Computed values

| formula | system | method | remark | result |
|---|---|---|---|---|
| TiO2:Al,F (rutile, 1 Al_Ti + 1 F_O in 16 f.u.) | single-domain Cm phase, lowest-energy configuration sampled, clamped at its stress-free lattice, 0 K, parent rutile axes ordered a ≤ b | r2SCAN+rVV10 with PBEsol's Born charges and ε∞ | this method missed its lab check; the cell is polar, so this may be a frozen ferroelectric's response; undoped rutile TiO2 comes out much too soft | average static permittivity ⟨εs⟩ 206; static relative permittivity along the a axis 146; static relative permittivity along the b axis 146; static dielectric constant along c 325 |
| tetragonal (P42/nmc) HfO2 with La on 12.5% of the cation sites, Ti on 6.25% of the cation sites and compensating vacancies on 3.12% of the O sites | stress-free, one quasi-random Hf26La4Ti2O62 cell | GGA-PBEsol | the same calculation in r2SCAN+rVV10 missed its lab check; the tetragonal cell is distorted, and is tetragonal only on average | average low-frequency dielectric constant at constant strain 30.6; lowest principal static κ at fixed strain 25.7; median principal value of the static relative permittivity tensor, constant strain 27.6; highest principal static k value at fixed strain 38.3 |
| Sc-substituted polar orthorhombic Hf0.5Zr0.5O2 with Sc on 6.25% of cation sites and 1.56% of the O sites vacant to compensate it | (001) film, equibiaxial strain +1%, one SQS realization, cell contents Hf15Zr15Sc2O63 | r²SCAN | not checked against measurements | average low-frequency dielectric constant at constant strain 24.4; low-frequency dielectric constant along the growth direction at constant strain 25.8; tr(ε∞)/3 4.82; εaa(0) at fixed strain, a being the long axis 20.9; low-frequency dielectric constant along [010], clamped cell 26.6; εcc(0) at fixed strain, c being the polar axis 25.8 |
| monoclinic Hf0.5Zr0.5O2 (P21/c) | lattice-matched to the polar phase's (011) plane under -2% biaxial strain, own minimum-energy orientation, cation disorder from a single Hf16Zr16O64 SQS | GGA-PBEsol | not checked against measurements | average low-frequency dielectric constant at constant strain 21.5; static permittivity normal to the film (at fixed strain, with its long axis at about 45° to the film's normal, its twofold axis in the film's plane and the normal within its acute angle) 19.2; tr(ε∞)/3 5.11; lowest principal static κ at fixed strain 16.7; median principal value of the static relative permittivity tensor, constant strain 21.8; highest principal static k value at fixed strain 25.9 |
| La-Ta co-doped m-HfO2 (P21/c), 12.5 cat% La and 12.5 cat% Ta | 0 GPa, Hf24La4Ta4O64 quasirandom supercell, single configuration | HSE | - | average low-frequency dielectric constant at constant strain 20.6; lowest principal static κ at fixed strain 16.6; median principal value of the static relative permittivity tensor, constant strain 20.9; highest principal static k value at fixed strain 24.4 |
| tetragonal (P42/nmc) Hf0.5Zr0.5O2 with Sc on 18.8% of the cation sites and compensating vacancies on 4.69% of the O sites | stress-free, one quasi-random Hf13Zr13Sc6O61 cell | r2SCAN+rVV10 | this method missed its lab check; the tetragonal cell is distorted, and is tetragonal only on average; nearer to cubic than to tetragonal | average low-frequency dielectric constant at constant strain 29.9; lowest principal static κ at fixed strain 25.6; median principal value of the static relative permittivity tensor, constant strain 30.3; highest principal static k value at fixed strain 33.8 |
| Be-doped monoclinic HfO2 (P21/c) with Be on 3.12% of cation sites and charge-compensating vacancies on 1.56% of O sites | lattice-matched to the polar phase's (001) plane under 0% biaxial strain, own minimum-energy orientation, cation disorder from a single Hf31BeO63 SQS | LDA | not checked against measurements | average low-frequency dielectric constant at constant strain 17.2; out-of-plane static permittivity at fixed strain, long axis along the film normal and twofold axis in plane 14.4; tr(ε∞)/3 4.92; lowest principal static κ at fixed strain 14.2; median principal value of the static relative permittivity tensor, constant strain 18.5; highest principal static k value at fixed strain 19.0 |
| monoclinic (P21/c) HfO2 with Sc on 6.25% of the cation sites and compensating vacancies on 1.56% of the O sites | clamped to the polar phase's (111) plane at -2% biaxial strain, in its own lowest orientation, one quasi-random Hf30Sc2O63 cell | GGA-PBEsol | not checked against measurements; the monoclinic phase is strongly distorted | average low-frequency dielectric constant at constant strain 21.1; static permittivity normal to the film at fixed strain, with its long axis at about 55° to the film's normal, its twofold axis at about 55° to the film's normal and the normal within its acute angle 21.3; tr(ε∞)/3 4.92; lowest principal static κ at fixed strain 15.7; median principal value of the static relative permittivity tensor, constant strain 20.5; highest principal static k value at fixed strain 27.1 |
| tetragonal (P42/nmc) Hf0.5Zr0.5O2 with Ba on 3.12% of the cation sites and compensating vacancies on 1.56% of the O sites | clamped to the polar phase's (001) plane at +2% biaxial strain, in its own lowest orientation, one quasi-random Zr16Hf15BaO63 cell | r²SCAN | the same calculation in r2SCAN+rVV10 missed its lab check; the tetragonal cell is distorted, and is tetragonal only on average | average low-frequency dielectric constant at constant strain 35.5; strain-clamped static relative permittivity normal to the film, fourfold axis perpendicular to the film normal 42.2; lowest principal static κ at fixed strain 22.5; median principal value of the static relative permittivity tensor, constant strain 39.9; highest principal static k value at fixed strain 44.1 |
| tetragonal P42/nmc phase of ZrO2 with 6.25% Ce on cation sites, the dopants filling neighbouring cation planes one after another, planes normal to the polar phase's c axis | Zr30Ce2O64 cell at its equilibrium lattice parameters | r²SCAN | the same calculation in r2SCAN+rVV10 missed its lab check | average low-frequency dielectric constant at constant strain 55.9; lowest principal static κ at fixed strain 19.2; median principal value of the static relative permittivity tensor, constant strain 72.9; highest principal static k value at fixed strain 75.7 |
| tetragonal (P42/nmc) ZrO2 with Sn on 6.25% of the cation sites and uncompensated vacancies on 1.56% of the O sites | stress-free, one quasi-random Zr30Sn2O63 cell | LDA | the same calculation in r2SCAN+rVV10 missed its lab check | average low-frequency dielectric constant at constant strain 40.9; lowest principal static κ at fixed strain 21.2; median principal value of the static relative permittivity tensor, constant strain 50.0; highest principal static k value at fixed strain 51.6 |
| polar Pca2₁ phase of Hf0.5Zr0.5O2 with 12.5 cat.% La and 6.25 cat.% W | 0 GPa, Hf13Zr13La4W2O64 quasirandom supercell, single configuration | r²SCAN | - | average low-frequency dielectric constant at constant strain 30.3; εaa(0) at fixed strain, a being the long axis 22.3; low-frequency dielectric constant along [010], clamped cell 36.9; εcc(0) at fixed strain, c being the polar axis 31.8 |
| tetragonal ZrO2:Lu,Nb (P42/nmc, 12.5% Lu and 12.5% Nb relative to all cations) | 0 GPa, Zr24Lu4Nb4O64 quasirandom supercell, single configuration | r2SCAN+rVV10 | this method missed its lab check | average low-frequency dielectric constant at constant strain 36.5; lowest principal static κ at fixed strain 21.8; median principal value of the static relative permittivity tensor, constant strain 41.6; highest principal static k value at fixed strain 46.0 |
| Al-V co-doped m-HfO2 (P21/c), 6.25 cat% Al and 6.25 cat% V | 0 GPa, Hf28Al2V2O64 quasirandom supercell, single configuration | HSE | - | average low-frequency dielectric constant at constant strain 19.5; lowest principal static κ at fixed strain 15.0; median principal value of the static relative permittivity tensor, constant strain 21.1; highest principal static k value at fixed strain 22.4 |
| Ce-doped tetragonal HfO2 (P42/nmc) with 12.5% of the cation sites substituted | lattice-matched to the polar phase's (111) plane under -2% biaxial strain, own minimum-energy orientation, cation disorder from a single Hf28Ce4O64 SQS | r2SCAN+rVV10 | this method missed its lab check; the tetragonal cell is distorted, and is tetragonal only on average | average low-frequency dielectric constant at constant strain 26.5; out-of-plane static permittivity at fixed strain, fourfold axis about 55° from the film normal 23.6; lowest principal static κ at fixed strain 18.0; median principal value of the static relative permittivity tensor, constant strain 27.0; highest principal static k value at fixed strain 34.4 |
| ZrO2:Ge (P21/c monoclinic, Ge on 6.25% of cation sites) with the dopants filling neighbouring cation layers in turn, the layers normal to the b axis of the polar phase | Zr30Ge2O64 cell at its equilibrium lattice parameters | HSE | - | average low-frequency dielectric constant at constant strain 18.8; lowest principal static κ at fixed strain 16.0; median principal value of the static relative permittivity tensor, constant strain 19.2; highest principal static k value at fixed strain 21.0 |